Simulation summary

orthorhombic LiBa3Nb2O5(BO3)2F (Amm2); r²SCAN (remark: without LO-TO splitting); highest phonon wavenumber at q = 0 (without LO–TO splitting): 1374 cm^-1
Ba2PbTiO6 (Amm2); r²SCAN; net magnetization: 0.00 μ_B/atom
rhombohedral Rh2Sn3S3 (R-3), wavelength: 980, thickness: 1500, diameter: 20, bias: 2, gap: HSE06, bands: hse06; a photodiode's simulation (drift-diffusion, with HSE06's gap and carriers and r2SCAN+rVV10's spectrum); photodetector bandwidth: 7.74 GHz; photodiode quantum efficiency (QE) at 980 nm: 94 %; bandwidth-efficiency product: 7.31 GHz; saturation photocurrent density: 1399.5 A/cm²
trigonal Si4B12O13 (P-3m1); r²SCAN; mass density: 2.15 g/cm³; decomposition energy (negative if stable): 161 meV/atom; energy of cohesion: 6.32 eV/atom
L10 MnGa (P4/mmm), (101) surface; r²SCAN; WF: 4.54 eV
tetragonal Bi8SiF6 (I4mm); r²SCAN; cell volume per atom: 25.6 Å³ per atom
hexagonal ErWB4 (P6/mmm), (10-11) facet; r²SCAN; specific surface energy: 2.31 J/m2
monoclinic AgAuSiSe3 (Cc), temperature: 600, bands: hse06, carriers: electrons, doping: 19; AMSET without the carriers' screening of phonons (r2SCAN's bands fitted to HSE06's, with spin-orbit coupling); n-type carrier mobility at 600 K computed with AMSET: 28 cm²/(V s); AMSET electron mobility along the second-best axis at 600 K: 19 cm²/(V s); relative contribution of polar optical phonons to electron scattering in the pure crystal at 600 K: 91 %; Fröhlich scattering rate for electrons in the pristine material at 600 K: 93.2 per ps; electron mobility at n = 10¹⁹ cm⁻³ and 600 K (AMSET): 23 cm²/(V s); σ (AMSET, ne = 10¹⁹ cm⁻³, T = 600 K): 37 S/cm